Computed values

CaAs$_2$ (P2$_1$/m, monoclinic), (010) surface plane, 5.7-Å-thick slab
functional: r2SCAN meta-GGA
E$_{surf}$: 0.75 J/m²